Calculated properties

When Ag_Bi in Au5CuBi (No. 123) (1 in 4) is calculated with AM05 (remark: doubtful: it includes the strain energy of another functional's geometry), the ΔE_sub is 0.40 eV.

When Cu_Ag (12-fold site) in Sr2Pt5Ag5 (No. 47) (1 in 10) is calculated with r²SCAN, the ΔE_sub is -0.05 eV.

We ran MACE-MPA-0 (machine-learned potential) on In_Sn in CaLaPt4Sn2 (No. 187) (1 in 8) and found that its ΔE_sub is 0.24 eV.

We ran PET-OMat-S (machine-learned potential) on Fe_Si in A15 Cr3Si (1 in 8) and found that its ΔE_sub is 1.46 eV.

When Ge_C (5-fold site) in Mg2C3 (No. 12) (1 in 24) is calculated with mBEEF (remark: doubtful: it includes the strain energy of another functional's geometry), the ΔE_sub is 2.55 eV.

We ran mBEEF on Mg substituting for Ga (site 2 of 2) in Sc3In3Ga2N8 (P2/m) (1 in 4) (remark: doubtful: the cell isn't fully relaxed) and found that its ΔE_sub is -0.94 eV.

When N_O (site 4 of 7) in Na2ZrGe2O7 (No. 2) (1 in 14) is calculated with HSE, the ΔE_sub is 5.06 eV.

We ran GGA-PBEsol on Hf_V (site 1 of 3) in V5Mo (No. 164) (1 in 30) and found that its ΔE_sub is 0.95 eV.

When Sc_Zr (3-fold site) in Zr3C2Sn MAX phase (1 in 18) is calculated with GGA-PBEsol (remark: doubtful), the ΔE_sub is 0.16 eV.

When Nb_Hf (5-fold site) in Hf3S4Te2 (No. 12) (1 in 9) is calculated with PET-OMAD-S (machine-learned potential) (remark: doubtful: it includes the strain energy of another functional's geometry), the ΔE_sub is 1.96 eV.

When Ga_As in Pd7InSb2As2 (No. 12) (1 in 8) is calculated with r²SCAN, the ΔE_sub is 0.48 eV.

When P_Se (site 4 of 7) in Hf2Zr3Se7Te3 (No. 1) (1 in 14) is calculated with GAM (remark: doubtful: it includes the strain energy of another functional's geometry), the ΔE_sub is 1.38 eV.

When Zn substituting for Ge in Sr2Pt3Al4Ge (P-4m2) (1 in 4) is calculated with r²SCAN (remark: doubtful), the ΔE_sub is 0.06 eV.

When Ag substituting for Rh in Sc4Rh2CoZn (R-3m) (1 in 8) is calculated with r²SCAN, the ΔE_sub is 1.62 eV.

When Si_Mg in post-perovskite MgGeO3 (1 in 6) is calculated with GGA-PBEsol, the ΔE_sub is 3.93 eV.

When As substituting for Sn in antiperovskite Sr3SnO (Pm-3m) (1 in 7) is calculated with r2SCAN+rVV10, the ΔE_sub is -0.10 eV.

When K_Ba in BaYB12 (No. 225) (1 in 4) is calculated with OFR2, the ΔE_sub is 1.72 eV.

We ran LDA on Cu_Pd in Pd2Sn4Sb (No. 166) (1 in 8) (remark: doubtful: it includes the strain energy of another functional's geometry) and found that its ΔE_sub is 1.16 eV.

We ran PET-OMat-S (machine-learned potential) on S_N in SrNbNO2 (No. 46) (1 in 6) and found that its ΔE_sub is 0.27 eV.

When Ti_Cr in MgCr3VS8 (No. 160) (1 in 6) is calculated with GGA-PBEsol, the ΔE_sub is -2.02 eV.

When Ta_Al in B3 AlSb (1 in 27) is calculated with HSE, the ΔE_sub is 2.91 eV.

We ran r2SCAN+SOC on Si_In (next to 4 As) in In4AlN2As3 (No. 8) (1 in 12) (remark: doubtful: it includes the strain energy of another functional's geometry) and found that its ΔE_sub is -0.07 eV.

When Sn_Ga in MnCu2Ga (No. 123) (1 in 8) is calculated with r2SCAN+rVV10, the ΔE_sub is 0.61 eV.

When Ge_Pb (3-fold site) in minium (Pb3O4) (1 in 12) is calculated with r²SCAN, the ΔE_sub is 0.17 eV.